| compound | symmetry | case | theory | remark | result |
|---|---|---|---|---|---|
| hafnium oxide | Pca2_1 | complex of hafnium-site yttrium and oxygen-site fluorine, charge -1, spin 1/2, on the O site with 3 Hf at a mean 2.10 Å, about C1 symmetry, nucleus: Hf with 7 O at 2.06 to 2.25 Å, 3.15 Å from the atom with the most spin | DD-PBE0 on HSE06 geometries | hardly checked against measurements for such a metal; this charge is never the stable one; the electron may be partly the host's own; the orbital term is left out, and may be large; the isotropic part lacks core polarization | isotropic ¹⁷⁷Hf hyperfine coupling a -1.67 MHz; axial ¹⁷⁷Hf hyperfine coupling b (A∥ = a + 2b) 8.52 MHz |
| ZnMgO2 | Pmc2_1 | magnesium-site bismuth, alloy with ordered site occupancies | HSE06 | a further charge may be stable | highest stable charge 1 e; lowest stable charge 0.00 e |
| amorphous In-Ga oxide (In:Ga = 1:2) | - | O atom (bonded to 2 In and 2 Ga; 3.35 Å from the defect) at an O vacancy (charge +2; the missing O was bonded to 1 In and 2 Ga; nearest metals Ga at 2.1 Å, In at 2.1 Å, Ga at 2.2 Å, Ga at 2.6 Å and Ga at 3.4 Å) | r2SCAN | not checked against measurements; a learned potential made the glass; without the cell's charged background, about 0.2 eV higher per unit of positive charge; with the core hole its sign may differ | initial-state O 1s binding-energy shift (relative to its element's mean in the defect-free film) 0.29 eV; initial-state O 1s binding-energy shift (relative to the same atom without the defect) -0.13 eV |
| magnesium aluminate spinel | - | interstitial manganese | DD-RSH-CAM | a lower state may be missing; less sure for a partly filled d or f shell; the host's gap may be too wide; this method missed its lab check | transition level above valence band (+4/+3) 1.37 eV; transition level below conduction band (+4/+3) 7.87 eV; transition level above valence band (+3/+2) 2.77 eV; transition level below conduction band (+3/+2) 6.46 eV; transition level above valence band (+2/+1) 7.89 eV; transition level below conduction band (+2/+1) 1.35 eV |
| CuI + SiCl4 → CuCl + SiCl3I (gas-phase ligand exchange) | - | - | PBE0-D3(BJ)//ωB97X-D3(BJ) | not checked against measurements; the saddle lies below the separated products | activation enthalpy at 298 K (from separated reactants, singlet path) 37.4 kJ/mol |
| α-cristobalite SiO2(101) with single silanols (one OH per surface Si) at 4.9 per nm² | - | reaction O-V(NMe2)3* + H2O + H2O → O-V(NMe2)2(OH)* + HNMe2 + H2O (co-reactant's ligand exchange; following O-H* + V(NMe2)4 → O-V(NMe2)3* + HNMe2; the grafted V is bonded to one O of the surface), lateral cell area of 1.63 nm² | r²SCAN+rVV10 | the reference surface isn't in its lowest form; the reference surface relaxed to a lower form | H-O distance at the transition state (a bond that the reaction forms) 1.47 Å; H-N distance at the transition state (a bond that the reaction forms) 1.36 Å; V-O distance at the transition state (a bond that the reaction forms) 2.16 Å; O-H distance at the transition state (a bond that the reaction breaks, shorter of two) 1.04 Å; O-H distance at the transition state (a bond that the reaction breaks, longer of two) 1.15 Å; V-N distance at the transition state (a bond that the reaction breaks) 2.04 Å |
| a single Nb adatom on bare CoSi2(111), ending in a Si-Co-Si trilayer | - | - | r²SCAN+rVV10 | - | distance to the nearest Co atom (at the easiest hop's saddle) 2.18 Å; height above the clean surface's outermost atom (at the easiest hop's saddle) 1.35 Å; Bader charge (at the easiest hop's saddle) 0.83 e; magnitude of its Hirshfeld spin moment (at the easiest hop's saddle) 0.77 μB |
| a regular Si-N bond near the interface of nitrided SiO2 on the polar faces of 4H-SiC | - | 0.3 Å into the amorphous SiO2 from interface 1, the Si face, (0001), of 4H-SiC against nitrided SiO2, total charge 0, reaction: Si-N + HF → Si-F + H-N | HSE06 | one path at one site in one model; an end point may not be fully relaxed; more than one step, with one saddle converged; not checked against measurements | energy of the transition state relative to the neutral site alone and HF in the gas 1.94 eV |
| a free-standing (111) film of 4 cation layers cut from brookite (Pbca) TiO2 | - | indexed on a 9.2 × 5.4 × 5.1 Å cell, with 7 H2O taken up on each face per 74 Å² cell | r²SCAN+rVV10 | not checked against measurements; some molecules are loosely bound and turn easily; sensitive to the arrangement of H; the k-mesh can miss a band edge | electron affinity (from the bulk band edge, mean of both faces) 4.22 eV |
| HBr attack on an AlCl2(H2O)-SbH2 cluster representing AlSb with Al–Sb bond rupture in aqueous medium | - | 3 additional explicit water molecules, 1 M preassociated etchant, direct pathway without adduct formation | ωB97M-V/C-PCM//B3LYP-D4 | this method missed its lab check; includes the metal's uptake of water; the metal may hold too few waters | Gibbs energy of the reactant complex relative to the separated reactants (25 °C) 13.1 kJ/mol; Gibbs energy of the first transition state relative to the separated reactants (H transfer, 25 °C) 53.4 kJ/mol; Gibbs energy of the intermediate relative to the separated reactants (with the bond whole and no new group other than water on the metal, 25 °C) -72.9 kJ/mol; Gibbs energy of the second transition state relative to the separated reactants (Al-Br forms and Al-Sb breaks, 25 °C) -17.9 kJ/mol; Gibbs energy of the product complex relative to the separated reactants (25 °C) -72.9 kJ/mol |
| F/Si(100)-(2×1) (1 ML, one F per dimer atom) | - | C atom (bonded to 3 H and C; one of 3 alike) of intact adsorbed AlEt3, adsorbate coverage of 0.85 per nm² | HSE06 ΔSCF on r²SCAN+rVV10 geometries | its lab check passed, but had no case like this; at best metastable, as a reacted form is lower | core-level C 1s binding energy (from the vacuum level of the adsorbate-free surface, calibrated to one measured line) 289.37 eV |
| indium gallium oxide (amorphous, 1 In per 5 Ga) | - | O atom (bonded to 1 In and 2 Ga at 1.81 to 2.05 Å), defect-free, melt-quenched sample 4 | HSE06 on r²SCAN geometries | such values missed their lab check; a learned potential made the glass | quadrupole coupling C_Q of ¹⁷O 6.22 MHz |
| YAG (YAG) | Ia-3d | yttrium-site chromium | DD-RSH-CAM | a charge may not be stable; the carriers may be the host's own; this method missed its lab check | lowest stable charge -3 e |
| reaction Mo((CH3)3CN)2(N(CH3)2)* → Mo((CH3)3CN)2* + N(CH3)2* on Mo/Si-terminated tetragonal MoSi2(110) | - | - | r²SCAN+rVV10//rev-vdW-DF2 | this method puts whole depositions too far uphill | reaction energy (each species adsorbed separately) -0.07 eV |
| amorphous Ga-Zn oxide (Ga:Zn = 2:1) | - | O atom (bonded to 2 Ga and 1 Zn; 3.73 Å from the defect) at an O vacancy holding two H (charge 0; as two H on metals; the missing O was bonded to 2 Ga and 1 Zn; nearest metals Ga at 1.7 Å, Ga at 1.9 Å, Zn at 2.0 Å, Zn at 3.0 Å and Ga at 3.1 Å) | r2SCAN | not checked against measurements; a learned potential made the glass; with the core hole its sign may differ | initial-state O 1s binding-energy shift (relative to its element's mean in the defect-free film) -0.16 eV; initial-state O 1s binding-energy shift (relative to the same atom without the defect) 0.02 eV |
| zinc telluride | F-43m | zinc-site germanium, spin-polarized, total moment 0 μB at charge state +2 and 1 μB at charge state +1 | DD-r²SCAN | - | transition level above valence band (+2/+1) 0.57 eV; transition level below conduction band (+2/+1) 1.92 eV |